When 3C-SiC (space group F-43m) doped with 1.5×10²¹ cm⁻³ Sn occupying 3.12% of the C sites (periodic array of neutral dopants, at the undoped r2SCAN lattice, no spin-orbit coupling) is calculated with r²SCAN (remark: not checked against measurements; the valence band edge is ill-defined), the calculated mean energy of the second-lowest impurity band in the gap (above the valence band edge) is 0.83 eV, the calculated bottom of the second-lowest impurity band in the gap (above the valence band edge) is 0.69 eV, the calculated top of the second-lowest impurity band in the gap (above the valence band edge) is 1.03 eV, the filling of the second-lowest impurity band in the gap is 100 %, the share on Sn of the second-lowest impurity band in the gap is 32 % and the share on Sn's neighbors of the second-lowest impurity band in the gap is 19 %.
When In-site Ti in cubic indium phosphide [#216] (charge +1, no free-carrier scattering, 1e20 defects/cm³) is calculated with HSE06 (partly with r2SCAN force constants) + T-matrix and Boltzmann transport (remark: the same calculation in r2SCAN missed its lab check on dopants that give free carriers; the defect's scattering is probably a little low), the k_L (T = 300 K, boundary scattering length 20 nm) is 3.87 W/mK, the k_L (T = 300 K, boundary scattering length 100 nm) is 8.62 W/mK and the k_L (T = 300 K, boundary scattering length 1000 nm) is 17.5 W/mK.
When the reaction O-H* + MoO2Cl2 → O-MoO2Cl* + HCl at a full inhibitor layer of trichloro(propyl)silane (bound by Si(nPr)Cl3 + H* → SiC3H7Cl2* + HCl; 2.7 per nm²), less one molecule per cell, on amorphous Al2O3 with 7.2 OH per nm² (1.11 nm² cell, gas at 10 Pa) is calculated with transition-state theory on r2SCAN+rVV10 (remark: not checked against measurements; a higher saddle may lie on the way; one patch of a glass that a learned potential made; the slab has a lower form; with estimated vibrations), the Arrhenius activation energy at 400 °C, relative to the adsorbed state is 0.76 eV, the log10 of the forward prefactor in s⁻¹ at 400 °C, with the adsorbed state as the initial state is 13.2, the base-10 logarithm of the unimolecular rate constant from the adsorbed state in s⁻¹ at 400 °C is 7.5, the lg(k_rev/s⁻¹), T = 400 °C is 9.1 and the log10 of the reaction probability at 400 °C is -2.3.
When hydrogen interstitial defect in amorphous In-Ga-Zn oxide of metal composition In:Ga:Zn = 1:3:2 (168-atom sample no. 7) is calculated with HSE06 + transition-state theory with r2SCAN prefactors (remark: a learned potential made the glass; the activation energy is too high, to judge by measurements), the lg(D / cm² s⁻¹) at 100 °C, Fermi level at E_C, with trapping at charge -1 is -16.2, the lg(D / cm² s⁻¹) at 200 °C, Fermi level at E_C, with trapping at charge -1 is -13.1, the lg(D / cm² s⁻¹) at 300 °C, Fermi level at E_C, with trapping at charge -1 is -11.2 and the lg(D / cm² s⁻¹) at 400 °C, Fermi level at E_C, with trapping at charge -1 is -9.8.
We ran r2SCAN+rVV10 on the reaction B-C + HF → B-F + H-C of one molecule with one B-C bond in amorphous Si28B24N54C8H10 cell representing SiBCN with 8 at.% H (at one 1.78 Å bond picked as typical, with the attacked B bonded to 3 N and 1 C, and the leaving C to 3 B and 1 Si at angles of 81°, 94° and 122° to the bond, before the molecule comes) (remark: the glass is a bond-switching model) and found that its attacked-B Bader charge is 2.08 e and its Bader charge q(C) of the leaving atom is -2.56 e.
We ran PBEsol on the Lu self-interstitial in LuSi (lutetium monosilicide) [#63] (remark: the same calculation in r2SCAN missed its lab check on diffusion in compounds; its lowest form is Lu on Si's site plus Si interstitial) and found that its migration barrier along the a axis is 0.93 eV, its E_a for diffusion ∥ a, including the formation energy, stoichiometric material at 300 °C is 7.32 eV, its activation energy for a-axis migration, measured from the lowest-lying metastable configuration on the path is 0.88 eV, its b-axis migration barrier is 1.72 eV, its activation energy Q for diffusion ∥ b, defect formation energy plus migration barrier, stoichiometric compound at 300 °C is 8.10 eV and its E_m (∥ b) from the lowest metastable minimum on the path is 1.67 eV.
We ran rev-vdW-DF2//r2SCAN+rVV10 on the reaction 1/2 F2(g) → F(surface) on RuAl (110) surface, bare before adsorption, with 23.9 × 10¹⁴ F atoms/cm² adsorbed (1.00 nm² cell) (remark: r2SCAN+rVV10 missed its lab check; a rebuilt layer, which a real surface needn't reach; r2SCAN+rVV10's magnetism here may be an artefact) and found that its average ΔE of reaction over the coverage range from zero to the present coverage is -3.99 eV and its coverage-averaged reaction energy, 16.0 nm⁻² → this coverage is -3.92 eV.
We ran RPBE ΔSCF on r2SCAN+rVV10 geometries on a surface Mo atom (bonded to O and 10 Mo, and to Cl of the adsorbate; 1.1 Å below the adsorbate-free surface's top heavy atom; one of 2 alike) beside intact adsorbed AlCl3 on Mo(110) slab with a p(2×1) array of O adatoms in threefold-coordinated hollows (½ monolayer) (coverage 0.89 per nm²) (remark: its lab check passed, but had no case like this; at best metastable, as a reacted form is lower) and found that its molybdenum 3d5/2 electron binding energy below the Fermi level after calibration against a single experimental peak is 227.89 eV and its molybdenum 3d5/2 core-electron binding energy shift (ΔCEBE) from the same level in the substrate is 0.00 eV.